Computed values

Compound  Case  Functional  Remark  Isotropic ¹³C hyperfine coupling a [MHz]  Axial ¹³C hyperfine coupling b (A∥ = a + 2b) [MHz]  Net spin on the atom (in its Voronoi cell) [electrons]
4H-SiC  complex formed by a Si vacancy defect and interstitial F (v_Si–F_i), 4H polytype, charge 0, spin 3/2, on the hexagonal site of Si, about Cs symmetry, nucleus: C with 4 Si at 1.87 to 1.90 Å, 2.87 Å from the atom with the most spin, mean of 2 alike  PBEsol on HSE06 geometries  a state with opposed spins is lower; not HSE06's ground state  6.46  1.63  0.046
cubic diamond (C)  Cu on a lattice site (Cu_C), charge +1, spin 1, about C3v symmetry, nucleus: C with 4 C at 1.49 to 1.56 Å, 2.57 Å from the atom with the most spin, mean of 6 alike  DD-PBE0 on HSE06 geometries  -  -4.60  1.32  0.013